DFT results

HfPdAuAl [F-43m], no spin by r²SCAN => modulus of rigidity 17.4 GPa, E-modulus 50.3 GPa